formula  system  functional  remark  result
a-InGaZnO (In:Ga:Zn = 1:2:1)  O atom (bonded to 2 Ga and 2 Zn; 3.38 Å from the defect) at an O vacancy holding two H (charge +2; as one H on metal and a hydroxyl; the missing O was bonded to 2 Ga and 1 Zn; nearest metals Ga at 1.7 Å, Zn at 2.1 Å, Ga at 2.9 Å, Ga at 3.1 Å and Zn at 3.3 Å)  HSE06 on r2SCAN geometries  such values missed their lab check; a learned potential made the glass; includes a lasting rearrangement of the glass  C_Q (e²qQ/h) of ¹⁷O 2.33 MHz
amorphous In-Ga-Zn oxide (In:Ga:Zn = 1:3:2)  O atom (bonded to 2 Ga and 1 Zn at 1.82 to 2.00 Å), defect-free, quenched sample 8  HSE06 on r2SCAN geometries  such values missed their lab check; a learned potential made the glass  C_Q (e²qQ/h) of ¹⁷O 5.82 MHz
a-GaZnO (Ga:Zn = 1:1)  O atom (bonded to 2 Ga and 1 Zn; 1.98 Å from the defect) at an O vacancy (charge +2; the missing O was bonded to 2 Ga and 1 Zn; nearest metals Ga at 1.8 Å, Zn at 2.5 Å, Ga at 2.6 Å, Ga at 2.7 Å and Ga at 3.4 Å)  r2SCAN  such values missed their lab check; a learned potential made the glass; includes a lasting rearrangement of the glass  C_Q (e²qQ/h) of ¹⁷O 5.74 MHz; quadrupolar asymmetry 0.32
a-InGaO (In:Ga = 1:1)  O atom (bonded to 3 In and 1 Ga; 2.36 Å from the defect) at an O vacancy (charge +2; the missing O was bonded to 1 In and 2 Ga; nearest metals Ga at 2.2 Å, Ga at 2.3 Å, In at 2.5 Å, Ga at 2.8 Å and Ga at 3.6 Å)  r2SCAN  such values missed their lab check; a learned potential made the glass; the sign means little, as η is near 1  C_Q (e²qQ/h) of ¹⁷O 3.41 MHz; quadrupolar asymmetry 0.97
a-InGaO (In:Ga = 3:1)  O atom (bonded to 3 In and 1 Ga; 3.42 Å from the defect) at an O vacancy (charge +2; the missing O was bonded to 3 In; nearest metals In at 2.2 Å, In at 2.3 Å, In at 2.4 Å, Ga at 3.6 Å and Ga at 3.8 Å)  r2SCAN  such values missed their lab check; a learned potential made the glass; includes a lasting rearrangement of the glass  C_Q (e²qQ/h) of ¹⁷O -2.37 MHz; quadrupolar asymmetry 0.67
amorphous In-Zn oxide (In:Zn = 2:1)  O atom (bonded to 4 In; 3.98 Å from the defect) at an O vacancy (charge +2; the missing O was bonded to 3 In and 1 Zn; nearest metals Zn at 2.0 Å, In at 2.4 Å, In at 2.5 Å, In at 2.6 Å and In at 3.3 Å)  HSE06 on r2SCAN geometries  such values missed their lab check; a learned potential made the glass  C_Q (e²qQ/h) of ¹⁷O -2.01 MHz
a-InGaO (In:Ga = 2:1)  O atom (bonded to 2 In and 1 Ga; to 3 In and 1 Ga without the defect; 1.78 Å from the defect) at an O vacancy (charge +2; the missing O was bonded to 2 In and 1 Ga; nearest metals Ga at 2.0 Å, In at 2.3 Å, In at 2.5 Å, Ga at 2.7 Å and In at 3.0 Å)  LAK on r2SCAN geometries  such values missed their lab check; a learned potential made the glass  C_Q (e²qQ/h) of ¹⁷O 4.48 MHz
a-InGaZnO (In:Ga:Zn = 1:3:6)  O atom (bonded to 2 Ga and 1 Zn at 1.84 to 1.93 Å), defect-free, quenched sample 7  HSE06 on r2SCAN geometries  such values missed their lab check; a learned potential made the glass  C_Q (e²qQ/h) of ¹⁷O 6.17 MHz
amorphous In-Ga-Zn oxide (In:Ga:Zn = 1:4:1)  O atom (neighbours Ga at 1.80 Å (which has 4 O), Zn at 1.89 Å (4 O), Zn at 1.95 Å (3 O); 2.41 Å from the defect) at an O vacancy holding one H (charge +1; as H on metal; the missing O was bonded to 1 In, 1 Ga and 1 Zn; nearest metals Ga at 2.1 Å, Zn at 2.1 Å, In at 2.7 Å, Ga at 2.7 Å and Zn at 3.1 Å)  r2SCAN  such values missed their lab check; a learned potential made the glass; the sign means little, as η is near 1  C_Q (e²qQ/h) of ¹⁷O 4.12 MHz; quadrupolar asymmetry 0.92
amorphous In-Ga-Zn oxide (In:Ga:Zn = 2:1:1)  O atom (bonded to 4 In; 2.60 Å from the defect) at interstitial H (charge +1; as a hydroxyl; nearest metals In at 2.5 Å, In at 2.5 Å, Ga at 2.5 Å, Ga at 2.5 Å and In at 2.9 Å)  LAK on r2SCAN geometries  such values missed their lab check; a learned potential made the glass  C_Q (e²qQ/h) of ¹⁷O 3.08 MHz
amorphous Ga-Zn oxide (Ga:Zn = 1:5)  O atom (bonded to 1 Ga and 3 Zn; 2.46 Å from the defect) at interstitial H (charge -1; as H on metal; nearest metals Zn at 1.6 Å, Ga at 1.7 Å, Ga at 3.1 Å, Zn at 3.2 Å and Zn at 3.4 Å)  LAK on r2SCAN geometries  such values missed their lab check; a learned potential made the glass; usually not the lowest form at this charge  C_Q (e²qQ/h) of ¹⁷O -2.12 MHz
a-InGaO (In:Ga = 1:2)  O atom (bonded to 3 Ga; 3.18 Å from the defect) at interstitial H (charge +1; as a hydroxyl; nearest metals Ga at 2.2 Å, Ga at 2.4 Å, Ga at 2.5 Å, In at 2.9 Å and Ga at 3.3 Å)  LAK on r2SCAN geometries  such values missed their lab check; a learned potential made the glass  C_Q (e²qQ/h) of ¹⁷O 4.63 MHz
amorphous Ga-Zn oxide (Ga:Zn = 2:1)  O atom (bonded to 2 Ga and 1 Zn at 1.81 to 1.98 Å), defect-free, quenched sample 4  HSE06 on r2SCAN geometries  such values missed their lab check; a learned potential made the glass  C_Q (e²qQ/h) of ¹⁷O 5.31 MHz
amorphous In-Ga-Zn oxide (In:Ga:Zn = 5:1:3)  O atom (bonded to 2 In, 1 Ga and 1 Zn; 2.97 Å from the defect) at an O vacancy with one H 3.0 Å away (charge -1; as H on metal; the missing O was bonded to 1 Ga and 2 Zn; the metals nearest to the vacant site are Ga at 1.6 Å, Zn at 1.7 Å, Zn at 2.0 Å, Zn at 3.0 Å and Zn at 3.2 Å)  HSE06 on r2SCAN geometries  such values missed their lab check; a learned potential made the glass; it may ionize in a larger cell; metals trap two of the electrons, and in HSE06 such forms are almost never as stable as charge +1  C_Q (e²qQ/h) of ¹⁷O 2.28 MHz
amorphous In-Ga-Zn oxide (In:Ga:Zn = 3:2:1)  O atom (bonded to 3 In and 1 Ga; 2.41 Å from the defect) at an O vacancy (charge 0; the missing O was bonded to 3 In and 1 Ga; nearest metals Ga at 1.6 Å, In at 2.0 Å, In at 2.6 Å, In at 2.6 Å and In at 3.6 Å)  HSE06 on r2SCAN geometries  such values missed their lab check; a learned potential made the glass  C_Q (e²qQ/h) of ¹⁷O -3.65 MHz
a-InGaZnO (In:Ga:Zn = 2:3:1)  O atom (bonded to 1 In and 2 Ga; 3.22 Å from the defect) at an O vacancy (charge 0; the missing O was bonded to 2 Ga and 1 Zn; nearest metals Ga at 0.9 Å, Ga at 2.0 Å, Zn at 2.2 Å, Zn at 2.9 Å and Ga at 3.2 Å)  r2SCAN  such values missed their lab check; a learned potential made the glass; includes a lasting rearrangement of the glass  C_Q (e²qQ/h) of ¹⁷O 5.22 MHz; quadrupolar asymmetry 0.53
a-InGaZnO (In:Ga:Zn = 5:1:6)  O atom (bonded to 3 In and 1 Zn; 2.98 Å from the defect) at an O vacancy with one H 3.3 Å away (charge -1; as H on metal; the missing O was bonded to 2 In and 2 Zn; the metals nearest to the vacant site are In at 1.6 Å, Zn at 1.8 Å, Zn at 2.0 Å, Zn at 2.3 Å and Zn at 3.6 Å)  LAK on r2SCAN geometries  such values missed their lab check; a learned potential made the glass; it may ionize in a larger cell; metals trap two of the electrons, and in HSE06 such forms are almost never as stable as charge +1  C_Q (e²qQ/h) of ¹⁷O 2.48 MHz
a-InZnO (In:Zn = 1:1)  O atom (bonded to 1 In and 3 Zn; 2.65 Å from the defect) at interstitial H (charge -1; as a hydroxyl; nearest metals Zn at 2.4 Å, Zn at 2.5 Å, Zn at 2.8 Å, Zn at 2.8 Å and Zn at 2.8 Å)  LAK on r2SCAN geometries  such values missed their lab check; a learned potential made the glass; it may ionize in a larger cell; metals trap two of the electrons, and in HSE06 such forms are almost never as stable as charge +1; the sign means little, as η is near 1  C_Q (e²qQ/h) of ¹⁷O -2.07 MHz
a-InGaZnO (In:Ga:Zn = 10:1:1)  O atom (bonded to 2 In and 1 Zn; to 3 In and 1 Zn without the defect; 3.34 Å from the defect) at an O vacancy (charge +2; the missing O was bonded to 2 In and 1 Zn; nearest metals In at 2.4 Å, Zn at 2.5 Å, In at 2.6 Å, In at 3.3 Å and In at 3.6 Å)  r2SCAN  such values missed their lab check; a learned potential made the glass; the structure isn't a minimum in HSE06; includes a lasting rearrangement of the glass  C_Q (e²qQ/h) of ¹⁷O 3.76 MHz; quadrupolar asymmetry 0.88
a-InZnO (In:Zn = 5:1)  O atom (bonded to 4 In; to 3 In without the defect; 2.73 Å from the defect) at an O vacancy holding two H (charge +2; as one H on metal and a hydroxyl; the missing O was bonded to 3 In; nearest metals In at 2.0 Å, In at 2.1 Å, In at 2.3 Å, Zn at 3.4 Å and In at 3.6 Å)  LAK on r2SCAN geometries  such values missed their lab check; a learned potential made the glass; the sign means little, as η is near 1  C_Q (e²qQ/h) of ¹⁷O -2.14 MHz
a-InGaO (In:Ga = 1:5)  O atom (bonded to 3 Ga; 3.14 Å from the defect) at an O vacancy (charge 0; the missing O was bonded to 3 Ga; nearest metals Ga at 1.4 Å, Ga at 1.7 Å, Ga at 2.1 Å, Ga at 3.1 Å and Ga at 3.6 Å)  HSE06 on r2SCAN geometries  such values missed their lab check; a learned potential made the glass  C_Q (e²qQ/h) of ¹⁷O 5.96 MHz
a-InGaZnO (In:Ga:Zn = 3:1:1)  O atom (bonded to 1 Ga and 2 Zn; 3.12 Å from the defect) at an O vacancy (charge 0; the missing O was bonded to 2 In and 2 Zn; nearest metals Zn at 1.6 Å, Zn at 1.8 Å, In at 1.8 Å, In at 2.5 Å and Zn at 3.7 Å)  LAK on r2SCAN geometries  such values missed their lab check; a learned potential made the glass  C_Q (e²qQ/h) of ¹⁷O 4.87 MHz
a-InGaZnO (In:Ga:Zn = 2:1:3)  O atom (bonded to 1 In and 3 Zn at 1.95 to 2.15 Å), defect-free, quenched sample 5  r2SCAN  such values missed their lab check; a learned potential made the glass; the sign means little, as η is near 1  C_Q (e²qQ/h) of ¹⁷O -2.92 MHz; quadrupolar asymmetry 0.93
a-InZnO (In:Zn = 1:2)  O atom (bonded to 2 In and 2 Zn; 3.15 Å from the defect) at interstitial H (charge -1; as a hydroxyl; nearest metals Zn at 2.3 Å, In at 2.4 Å, Zn at 2.5 Å, Zn at 2.6 Å and In at 3.1 Å)  LAK on r2SCAN geometries  such values missed their lab check; a learned potential made the glass; it may ionize in a larger cell; metals trap two of the electrons, and in HSE06 such forms are almost never as stable as charge +1; includes a lasting rearrangement of the glass; the sign means little, as η is near 1  C_Q (e²qQ/h) of ¹⁷O 2.12 MHz